Ga4Al2P5N (space group No. 5) by PBEsol => Vickers hardness predicted by an empirical model 8.307 GPa, polycrystalline longitudinal sound velocity 6.683 km/s, polycrystalline transverse sound velocity 3.808 km/s, Debye temperature from elastic wave velocities 478.1 K
Al4As3P (space group No. 215) by PBEsol => Vickers hardness predicted by an empirical model 6.152 GPa, polycrystalline longitudinal sound velocity 6.203 km/s, polycrystalline transverse sound velocity 3.471 km/s, Debye temperature from elastic wave velocities 408.6 K
Ga3Al3As3SbP2 (space group No. 157) by PBEsol => Vickers hardness predicted by an empirical model 6.110 GPa, polycrystalline longitudinal sound velocity 5.449 km/s, polycrystalline transverse sound velocity 3.086 km/s, Debye temperature from elastic wave velocities 360.6 K
Al4Sb3As (space group No. 215) by r²SCAN => Vickers hardness predicted by an empirical model 5.269 GPa, polycrystalline longitudinal sound velocity 5.096 km/s, polycrystalline transverse sound velocity 2.918 km/s, Debye temperature from elastic wave velocities 318.8 K